Simulation summary

Calculations on CaLaPd2As2 (P-3m1) (-1.5% biaxial strain in the (0001) plane) with WC yield a calculated bandgap energy of 0.00 eV.
With DFT-PBEsol, we obtain for GeSnC (I4₁md, no. 109) (remark: doubtful: it relaxed to a cell whose proportions differ from the given one's by over 8%) a calculated bandgap energy of 0.00 eV.
With DFT-PBEsol, we obtain for YZn4In (Cmmm) a calculated bandgap energy of 0.00 eV.
Calculations on B₃N₂As (R32, no. 155) with rVV10 yield a calculated bandgap energy of 1.06 eV.
Calculations on BeAg2SiS4 (C2) (C2 order) with ωB97X yield a calculated bandgap energy of 7.32 eV.
Calculations on calcium tetraborate (Cmcm, no. 63) with DD-r2SCANH yield a calculated bandgap energy of 10.43 eV.
Calculations on Mo₃S₂Se₄ (Cm, no. 8) (under biaxial strain of +0.75% in the (001) plane) with r2SCAN+D3(BJ) yield a calculated bandgap energy of 0.99 eV.
With GW (G0W0 from HSE06), we obtain for lithium hexafluorohafnate (P3̄1m, no. 162) (at a pressure of 3 GPa) a calculated bandgap energy of 12.71 eV.
With r2SCANh, we obtain for MnAg₂SiSe₄ (I4̄, no. 82) a calculated bandgap energy of 2.17 eV.
With DFT-HSE06, we obtain for GeSnTe₂ (P4/mmm, no. 123) a calculated bandgap energy of 0.00 eV.
With r2SCAN+rVV10, we obtain for Sn3GeS4Se4 (P2/m) a calculated bandgap energy of 0.78 eV.
Calculations on Al₃Ga₄Sb₂As₅ (R3m, no. 160) with DFT-HSE06 yield a calculated bandgap energy of 0.63 eV.